Computed values

Fe3 La1 O4 (space group Pm3̄n) / r²SCAN / total magnetic moment per atom 1.4 μ_B/atom
Cr2 Nb1 O8 V1 (space group P2/m) / AM05 / total magnetic moment per atom 0.5 μ_B/atom